Within HSE06@PBE, SnSiGeO6 [P1] (+1.6% biaxial strain in the (010) plane) is found to have a calculated direct band gap of 4.979 eV.